crystal  space group  system  theory  remark  result
gas-phase dissociative electron attachment e⁻ + InMe2(OiPr) → InMe(OiPr) + CH3⁻  -  -  PBE0-D3(BJ)//ωB97X-D3(BJ)  not checked against measurements  reaction threshold energy from thermochemistry at 0 K 2.59 eV
low-density non-crystalline InGaZnO4 (mass density 4.75 g/cm³)  -  In atom (bonded to 4 O; to 5 O without the defect; 2.37 Å from the defect) at an O vacancy holding two H (charge +2; as one H on metal and a hydroxyl; the missing O was bonded to 2 In and 1 Ga; nearest metals Ga at 1.7 Å, In at 2.0 Å, In at 2.4 Å, Ga at 3.3 Å and Zn at 3.8 Å)  DFT (r2SCAN)  not checked against measurements; a learned potential made the glass; without the cell's charged background, about 0.2 eV higher per unit of positive charge; with the core hole its sign may differ  initial-state In 1s core-level shift (CLS) from the mean In binding energy in the defect-free film 0.67 eV; In 1s BE shift (initial state only, same atom, defective minus pristine) 0.81 eV
Si0.5Ge0.5(100)-(2×1) with one H per dimer atom, after substituting Cl for 1.6 H per nm²  -  reaction H(surface) + 1/2 Cl2(g) → Cl(surface) + 1/2 H2(g), 1.23 nm² cell  r2SCAN+rVV10  this method missed its lab check on metals; one random arrangement of the alloy  average ΔE of reaction over the coverage range from zero to the present coverage -1.82 eV
acetic acid adsorbed on bare Ti(0001)  -  coverage 0.84 per nm², reacted: split into C2H3O (on Ti) and OH (on Ti), 1 C-O bond opened  rev-vdW-DF2  the same calculation in r2SCAN+rVV10 missed its lab check; the program warned about an electronic state; other products may be lower  reactive adsorption energy from the gas (negative if exothermic) -6.09 eV
W(110) (clean surface)  -  H2 adsorbed, 1.13 nm² cell  transition-state theory on r2SCAN+rVV10  the adsorbed molecule has a nearly broken bond  activation energy of non-dissociative desorption at 250 °C (Arrhenius) 0.52 eV; log10(A_des / s⁻¹) for molecular desorption at 250 °C 14.7; log10 of the rate constant for non-dissociative desorption in s⁻¹ at 150 °C 8.5; log10 of the rate constant for non-dissociative desorption in s⁻¹ at 250 °C 9.7; log10 of the rate constant for non-dissociative desorption in s⁻¹ at 350 °C 10.5; log10 of the rate constant for non-dissociative desorption in s⁻¹ at 450 °C 11.1
wz-GaN with a cation-site Nd concentration of 4.17%  -  stress-free, one quasi-random Ga46Nd2N48 cell, single domain  DFT (LDA)  not checked against measurements  elastic tensor component C11 339 GPa; elastic tensor component C12 136 GPa; elastic tensor component C13 106 GPa; elastic tensor component C33 372 GPa; elastic tensor component C44 87 GPa
migration of atomic chlorine out toward the Al-terminated (001) face of θ-phase CuAl2  -  1.4 Cl atoms/nm², from its most stable site 2.15 to 4.3 Å deep to that up to 2.15 Å deep  r2SCAN+rVV10 on rescaled rev-vdW-DF2 geometries  not checked against measurements; metastable, as a structure with a displaced host atom lies lower  ZPE-uncorrected overall barrier 0.67 eV
Al3Ti  I4/mmm  disorder due to antisite defects, D022 structure, long-range order parameter 0.75, where 1 is ordered and 0 random, atoms at rest, averaged over directions  PBEsol + Kubo-Greenwood  not checked against measurements  residual (zero-temperature) resistivity 160 micro-ohm cm
gas-phase reaction Ag(acnac) → Ag + acnac  -  acnac: 4-methylamino-3-penten-2-onato  ωB97M(2)//PBE0-D3(BJ)  not checked against measurements  bond dissociation enthalpy (BDE) at 298 K 228.2 kJ mol⁻¹
V_O near the m-HfO2(001)/a-SiO2 interface  -  6.0 Å into the amorphous SiO2 from interface 1, total charge 0, reaction: Si-Si + a free H atom → Si• + H-Si, or a bridge of H  hybrid DFT (HSE06)  one path at one site in one model; not checked against measurements  forward barrier height 0.09 eV; activation energy for the reverse reaction, E_a,r 0.68 eV; reaction energy -0.60 eV
Co(tmeda)Cl2 adsorbed on Si-terminated CoSi2(111)  -  tmeda: tetramethylethylenediamine  detailed balance with unit sticking on r2SCAN+rVV10//rev-vdW-DF2  the same calculation in rev-vdW-DF2 missed its lab check on binding energies; some starts fell apart, so it may be short-lived  log10 of the thermal desorption rate constant k_des in s⁻¹ at 200 °C -1.6; log10 of the thermal desorption rate constant k_des in s⁻¹ at 300 °C 1.7; log10 of the thermal desorption rate constant k_des in s⁻¹ at 400 °C 4.1
isolated Mo⁰–Hg⁰ atom pair  -  lowest electronic state found, relative to the separate atoms  scalar-relativistic CCSD(T)  not checked against measurements  interaction energy at a separation of 0.8 Å 728.5 eV; interaction energy at a separation of 0.9 Å 441.2 eV; interaction energy at a separation of 1 Å 274.5 eV; interaction energy at a separation of 1.1 Å 175.4 eV; interaction energy at a separation of 1.2 Å 114.8 eV; interaction energy at a separation of 1.3 Å 76.77 eV
surface reaction AlFI_ads → AlF_ads + I_ads on CoAl(110), Al/Co termination  -  -  harmonic transition-state theory on rev-vdW-DF2  this method missed its lab check on barriers  base-10 logarithm of the per-site reverse rate constant in s⁻¹ at 300 °C and unit coverages 9.6
gas-phase dissociative ionization e⁻ + Si(nPr)(OMe)2 → Si(nPr)(OMe)⁺ + OCH3 + 2 e⁻  -  -  B2GP-PLYP-D3(BJ)//ωB97X-D3(BJ)  not checked against measurements  reaction threshold energy from thermochemistry at 0 K 10.95 eV
silicon (100)-(2×1) surface, dimer dangling bonds each saturated by one H  -  reaction Si-H* + Hf(MeCp)2Me(OMe) → Si-Hf(MeCp)2(OMe)* + CH4 (ligand exchange on a hydrogen-ended surface), 1.18 nm² cell  HSE06-D3(BJ)//r2SCAN+rVV10  not checked against measurements  E_ads of the unreacted molecule (negative = bound) -0.82 eV; reaction energy with both reactants and products at infinite separation -1.37 eV; best-site reaction energy including product desorption, from separated reactants to separated products (best of the sites found) -1.58 eV; product-complex energy relative to the separated reactants (products adsorbed, not yet desorbed) -0.91 eV
Mg_Pd in Pd(111) (site depth 4.5 Å)  -  -  RPBE on rescaled rev-vdW-DF2 geometries  the same calculation in rev-vdW-DF2 missed its lab check on pure metals  substitution energy of Mg for Pd relative to bulk Mg and bulk Pd -2.15 eV
Si40C44H60 model of a-SiC:H at 42 at% H  -  reaction Si-Si + HF → Si-F + H-Si of one molecule with one Si-Si bond, at one 2.49 Å bond picked for a low product, with the attacked Si bonded to 1 H, 2 C and 1 Si, and the leaving Si to 3 C and 1 Si at angles of 98°, 107° and 135° to the bond  transition-state theory on r2SCAN+rVV10  not checked against measurements; the glass is a bond-switching model; may be several orders of magnitude too high; no tunnelling or back reaction  common logarithm of the rate constant in s⁻¹ at T = 25 °C, given a molecule neighboring the bond -19.6; log10 of the reaction rate per bond in s⁻¹ at 25 °C, in equilibrium with the gas at 1 bar -20.6
gas-phase reaction ScCp2Et → ScCp2 + Et  -  -  a collision-limit estimate on PBE0-D3(BJ)  not checked against measurements  upper-bound log10 k(p→∞) at 200 °C, with k in s⁻¹ -5.3; upper-bound log10 k(p→∞) at 300 °C, with k in s⁻¹ -0.9; upper-bound log10 k(p→∞) at 400 °C, with k in s⁻¹ 2.2
gas-phase abstraction pathway from Zn(C2H5)2 + H to Zn(CH3CH)(C2H5) + H2  -  -  ωB97X-D3(BJ)  -  entropy of reaction at 298 K and 1 bar 32.9 J/(mol K); ZPE contribution to the enthalpy of reaction -8.5 kJ mol⁻¹
amorphous SiO2 network averaging 1/6 OH group per Si atom (model stoichiometry Si36O75H6)  -  reaction Si-OH + H2O → Si-OH + H2O of one molecule with one Si-OH bond, at one 1.62 Å bond picked for a low transition state, with the attacked Si bonded to 4 O, and the leaving O to 1 H and 1 Si at an angle of 114° to the bond, at the transition state  r2SCAN+rVV10  the glass is a bond-switching model; the highest of 2 saddles  net Bader charge of the silicon atom under attack 3.25 e; Bader charge on the leaving O atom -1.42 e; Bader effective charge of the O atom originating from the molecule -1.39 e; net Bader charge on the transferring H 0.66 e
C  Fd-3m  Mn on C's site, charge +1, 2 unpaired electrons  DFT (r2SCAN)  -  Mn-C bond length (4 nearest C atoms) 1.77 Å; Mn–C bond-stretching force constant (4 nearest C neighbours) 26.9 eV/Å²
amorphous Ga-Zn mixed oxide with a molar Ga-to-Zn ratio of 1:5  -  O atom (bonded to 1 Ga and 3 Zn; to 2 Ga and 2 Zn without the defect; 2.19 Å from the defect) at an O vacancy (charge +2; the missing O was bonded to 1 Ga and 3 Zn; nearest metals Zn at 2.1 Å, Zn at 2.2 Å, Zn at 2.3 Å, Ga at 2.4 Å and Zn at 3.5 Å)  LAK on r2SCAN geometries  such values missed their lab check; a learned potential made the glass; includes a lasting rearrangement of the glass  ¹⁷O C_Q 3.54 MHz
1T-HfS2  P-3m1  Mg on Hf's site  DD-RSH-CAM  -  (0/2-) CTL above the VBM 0.64 eV; (0/2-) CTL below the CBM 1.41 eV
AlN  -  Cl incorporated on the N sublattice, charge +1, spin 1/2, about Cs symmetry, nucleus: N with 4 Al at 1.85 to 1.90 Å, 3.21 Å from the atom with the most spin  PBEsol on HSE06 geometries  -  isotropic ¹⁴N hfcc 30.6 MHz; nitrogen-14 anisotropic hyperfine parameter (A∥ − a)/2 1.91 MHz; ¹⁴N NQCC -0.09 MHz; local spin population from Voronoi analysis 0.055 electrons